Computed values

Crystal & Symmetry & Case & Theory & Remark & Result \\
\hline
AlGaCaSe₂S₂ & P2₁ & (010) plane strained biaxially by +1.6%, remaining dimensions unchanged & r2SCAN meta-GGA & doubtful: two programs disagree under PBEsol & minimum first-shell coordination distance d_min of Ga 2.282 Å \\
Ga4AlAs3N2 & C2 & - & HSE06 hybrid DFT & - & minimum first-shell coordination distance d_min of Ga 1.988 Å; largest Ga–ligand distance in the first coordination shell 2.032 Å \\
Ga₂In₂PSb₃ & Cm & - & r2SCAN meta-GGA & - & minimum first-shell coordination distance d_min of Ga 2.374 Å; largest Ga–ligand distance in the first coordination shell 2.687 Å \\